adsorbate-free In0.5Ga0.5As(110), etch step COF2(g) → COF (on 1 As) + F (on 1 In) (COF2 breaking its C-F bond), lateral cell size: 1.46 nm² by r²SCAN+rVV10 (remark: the alloy is an ordered stand-in; the saddle covers only a later part of the step) → zero-point correction to the transition-state energy (relative to the separated reactants) -0.04 eV
(0001) surface of β-Si3N4 terminated by OH (6.0 nm⁻²) and NH (6.0 nm⁻²), etch step (*N)2(*NH)Si(OH) + HF(g) + NH3(g) → (*N)2SiF(OH)···*NH2 + NH3(g) (HF adding across the Si-N back bond (to *NH), with NH3 as the proton's relay), lateral cell size: 1.50 nm² by r²SCAN+rVV10 (remark: the saddle covers only a later part of the step; the surface is metastable, as it has a lower form) → zero-point correction to the transition-state energy (relative to the separated reactants) 0.23 eV
non-crystalline GeSe2, reaction Ge-Se + H2S → Ge-SH + H-Se of one molecule with one Ge-Se bond, one bond selected for low E_TS, r = 2.44 Å, CN(attacked Ge) = 2 Se, CN(leaving Se) = 2 Ge, θ(Ge–Se–Ge) = 94° by r²SCAN+rVV10 (remark: a learned potential made the glass; the attacked bond doesn't fully break) → zero-point correction to the transition-state energy (relative to the free gas and the empty glass) -0.02 eV, zero-point correction to the reaction energy (from the free gas and the empty glass) 0.05 eV
Si(100)-(2×1) fully covered by NH2–Si–Si–H dimers, all oriented the same way within the row, etch step (*Si)2(*SiH)Si(NH2) + HCl(g) → (*Si)2SiCl(NH2) + *SiH2 (HCl breaking the Si-Si dimer bond), lateral cell size: 1.18 nm² by r²SCAN+rVV10 → zero-point correction to the transition-state energy (relative to the separated reactants) -0.03 eV, zero-point correction to the reaction energy (from the separated reactants to the product) 0.08 eV
amorphous sp²-bonded BN, reaction B-N + HCl → B-Cl + H-N of one molecule with one B-N bond, at one 1.44 Å bond picked for a low transition state, with the attacked B bonded to 3 N, and the leaving N to 3 B at angles of 106° and 112° to the bond by r²SCAN+rVV10 (remark: the glass is a bond-switching model; the highest of 2 saddles) → zero-point correction to the transition-state energy (relative to the free gas and the empty glass) -0.02 eV
non-crystalline Ta2O5, reaction Ta-O + HBr → Ta-Br + H-O of one molecule with one Ta-O bond, for one 2.01 Å Ta–O bond chosen for its low-energy transition state, attacked Ta coordinated by 5 O, leaving O by 3 Ta, Ta–O–Ta angles 100° and 141° to that bond by r²SCAN+rVV10 (remark: a learned potential made the glass; the attacked bond doesn't fully break) → zero-point correction to the transition-state energy (relative to the free gas and the empty glass) 0.02 eV, zero-point correction to the reaction energy (from the free gas and the empty glass) 0.15 eV
non-crystalline La2Hf2O7, reaction Hf-O + NH3 → Hf-NH2 + H-O of one molecule with one Hf-O bond, at one 2.03 Å bond of the attacked HfO6 unit, selected for low transition-state energy, the leaving O bound to 1 Hf and 3 La at 87°, 95° and 96° from the bond by r²SCAN+rVV10 (remark: a learned potential made the glass; other bonds change too; the attacked bond doesn't fully break; a higher saddle may lie on the way) → zero-point correction to the transition-state energy (relative to the free gas and the empty glass) -0.01 eV
organosilicate glass (SiCOH) with one methyl group to three Si (modelled as Si30C10O55H30), reaction Si-O + HBr → Si-Br + H-O of one molecule with one Si-O bond, at one 1.62 Å bond picked for a low transition state, with the attacked Si bonded to 4 O, and the leaving O to 2 Si at an angle of 122° to the bond by r²SCAN+rVV10 (remark: the glass is a bond-switching model; rough, as the saddle's unstable mode wasn't resolved; the attacked bond doesn't fully break) → zero-point correction to the transition-state energy (relative to the free gas and the empty glass) 0.07 eV
fluorinated rutile SnO2(110), with 4.7 terminal F and 4.7 bridging F per nm², etch step *SnF2 + HCl(g) → *SnF2-Cl + H (on 1 O) (HCl splitting its H-Cl bond), at a site with one Sn that starts bonded to O at 2.02, O at 2.02, O at 2.03, O at 2.03, F at 2.08 and F at 2.08 Å, 1.29 nm² cell by r²SCAN+rVV10 (remark: sensitive to the slab's thickness) → zero-point correction to the transition-state energy (relative to the separated reactants) 0.02 eV, zero-point correction to the reaction energy (from the separated reactants to the product) 0.13 eV
amorphous SiOC (9 at.% C, no H, modeled as Si42C10O64), reaction Si-O + H2S → Si-SH + H-O of one molecule with one Si-O bond, for one representative 1.67 Å Si–O bond, attacked Si coordinated by 3 O and 1 C, leaving O by 2 Si, Si–O–Si angle 131° by r²SCAN+rVV10 (remark: the glass is a bond-switching model; other bonds change too; the highest of 2 saddles; rough, as the saddle's unstable mode wasn't resolved) → zero-point correction to the transition-state energy (relative to the free gas and the empty glass) 0.15 eV
amorphous SiOCN with 11% H (modelled as Si40O40N18C10H14), reaction Si-N + H2S → Si-SH + H-N of one molecule with one Si-N bond, at one 1.74 Å bond picked as typical, with the attacked Si bonded to 2 O and 2 N, and the leaving N to 3 Si at angles of 107° and 124° to the bond by r²SCAN+rVV10 (remark: the glass is a bond-switching model; rough, as the saddle's unstable mode wasn't resolved) → zero-point correction to the transition-state energy (relative to the free gas and the empty glass) 0.11 eV